First-principles data

We ran r²SCAN+rVV10 on a cluster of 3 Al atoms on TiN(111) where the next N layer is replaced in full by O (most stable structure located, not reacted with the substrate) (remark: this method missed its lab check; an idealized termination) and found that its E_b = [n E_adatom/slab − E_cluster/slab − (n − 1) E_slab]/n is -0.26 eV, its binding energy of one atom to the rest of the adsorbed cluster, relative to an isolated adatom (positive if bound) is -0.37 eV, its formation energy per metal atom (reference: bulk metal) is 0.26 eV and its energy released per atom on forming the adsorbed cluster from free gas-phase atoms (positive if exothermic) is 3.48 eV.

We ran GGA-PBEsol on a 4-atom Al cluster on α-cristobalite SiO2(101) with 4.9 single silanols per nm² (lowest form found, unreacted with the surface) (remark: the same calculation in r2SCAN+rVV10 missed its lab check; rests on an intact structure that is metastable against reacting with the surface) and found that its E_b = [n E_adatom/slab − E_cluster/slab − (n − 1) E_slab]/n is 1.19 eV, its formation energy per metal atom (reference: bulk metal) is 1.82 eV, its energy released per atom on forming the adsorbed cluster from free gas-phase atoms (positive if exothermic) is 1.99 eV and its binding energy relative to separate adsorbed clusters of 2 and 2 atoms (positive if bound) is 2.93 eV.

We ran GGA-PBEsol on Ru ad-cluster of 2 atoms on Si(111) with full H termination, one H to each top Si atom (lowest-energy configuration found, surface reaction allowed) (remark: the same calculation in r2SCAN+rVV10 missed its lab check; it reacts with the surface, and a lower structure may well be missing) and found that its E_b = [n E_adatom/slab − E_cluster/slab − (n − 1) E_slab]/n is 0.31 eV, its formation energy per metal atom (reference: bulk metal) is 1.74 eV and its energy released per atom on forming the adsorbed cluster from free gas-phase atoms (positive if exothermic) is 6.03 eV.

When In6 cluster on freestanding monolayer MoS2 with one in 16 top S atoms missing (most stable structure located, not reacted with the substrate) is calculated with r²SCAN+rVV10 (remark: this method missed its lab check; each separated part has a vacancy of its own; a larger cell may hold a lower, longer shape; the flat form isn't level), the E_b = [n E_adatom/slab − E_cluster/slab − (n − 1) E_slab]/n is -0.39 eV, the binding energy of one atom to the rest of the adsorbed cluster, relative to an isolated adatom (positive if bound) is -0.55 eV, the binding energy relative to separate adsorbed clusters of 4 and 2 atoms (positive if bound) is -0.92 eV and the binding energy relative to separate adsorbed clusters of 3 and 3 atoms (positive if bound) is -0.81 eV.

We ran GGA-PBEsol on a 4-atom In cluster on Cu(100) (lowest form found, unreacted with the surface) (remark: the same calculation in r2SCAN+rVV10 missed its lab check) and found that its E_b = [n E_adatom/slab − E_cluster/slab − (n − 1) E_slab]/n is 0.04 eV, its binding energy of one atom to the rest of the adsorbed cluster, relative to an isolated adatom (positive if bound) is 0.10 eV, its energy released per atom on forming the adsorbed cluster from free gas-phase atoms (positive if exothermic) is 3.17 eV and its binding energy relative to separate adsorbed clusters of 2 and 2 atoms (positive if bound) is 0.09 eV.

When 4-atom Mo cluster on the Ru(0001) surface (most stable structure located, not reacted with the substrate) is calculated with RPBE (remark: the same calculation in r2SCAN+rVV10 missed its lab check), the E_b = [n E_adatom/slab − E_cluster/slab − (n − 1) E_slab]/n is 0.01 eV, the binding energy of one atom to the rest of the adsorbed cluster, relative to an isolated adatom (positive if bound) is 0.02 eV, the formation energy per metal atom (reference: bulk metal) is 0.85 eV, the energy released per atom on forming the adsorbed cluster from free gas-phase atoms (positive if exothermic) is 4.80 eV and the binding energy relative to separate adsorbed clusters of 2 and 2 atoms (positive if bound) is 0.38 eV.

We ran RPBE on a cluster of 6 Sb atoms on the clean (100) surface of distorted cubic TaN (most stable structure located, not reacted with the substrate) (remark: the same calculation in r2SCAN+rVV10 missed its lab check; a cluster reacted with the surface in this method; a soft, vacancy-free slab, unlike the real crystal) and found that its E_b = [n E_adatom/slab − E_cluster/slab − (n − 1) E_slab]/n is 0.61 eV, its energy released per atom on forming the adsorbed cluster from free gas-phase atoms (positive if exothermic) is 2.81 eV, its binding energy relative to separate adsorbed clusters of 4 and 2 atoms (positive if bound) is 0.19 eV and its binding energy relative to separate adsorbed clusters of 3 and 3 atoms (positive if bound) is 0.48 eV.

When indium cluster (n = 5) on a bare alpha-phase Al2O3(0001) substrate (most stable structure located, not reacted with the substrate) is calculated with GGA-PBEsol (remark: the same calculation in r2SCAN+rVV10 missed its lab check; the flat form isn't level), the E_b = [n E_adatom/slab − E_cluster/slab − (n − 1) E_slab]/n is 0.59 eV, the binding energy of one atom to the rest of the adsorbed cluster, relative to an isolated adatom (positive if bound) is 0.65 eV, the energy released per atom on forming the adsorbed cluster from free gas-phase atoms (positive if exothermic) is 2.22 eV and the binding energy relative to separate adsorbed clusters of 3 and 2 atoms (positive if bound) is 0.97 eV.